ordered Pt2Si0.5Ge0.5 (No. 187)
functional: DFT (PBE)
computed energy gap: 0.00 eV

Li2NbPO6 (R3)
functional: MACE-MPA-0 (machine-learned potential)
remark: without LO-TO splitting
highest Γ-point phonon frequency: 771 cm⁻¹

spinel tricobalt tetrasulfide, +2.25% equibiaxial strain in (001)
functional: DFT (PBEsol)
density of states within about 0.4 eV of the Fermi energy: 0.618 states/eV per atom
ΔE vs. the undeformed cell: 9.059 meV atom⁻¹
mean biaxial stress (tension positive): 4.580 GPa

Na2NiSiO4 (Pc)
functional: r2SCAN meta-GGA
highest spin magnetic moment among all atomic sites: 1.690 μ_B

TaTiSe2Te2 (No. 156)
functional: PET-OMat-S (machine-learned potential)
remark: doubtful: it includes the strain energy of another functional's geometry
formation energy from the elements: -0.68 eV atom⁻¹

Cd2PbGeAs4 (I-4)
functional: PET-OMat-S (machine-learned potential)
bulk elastic modulus: 45 GPa

brownmillerite-type Sr2Fe2O5 (No. 46), FM ordering
functional: r2SCAN meta-GGA
remark: doubtful: it includes the strain energy of another functional's geometry
formation energy from the elements: -2.33 eV atom⁻¹
experiment: Sr2Fe2O5 (Ima2): formation enthalpy -509.6 kcal/mol (298 K)

Cu3Cd3P4 (No. 215), at the lattice parameters of Cu3Zn3P4
functional: TPSS
density of states within about 0.2 eV of the Fermi energy: 0.432 states/eV per atom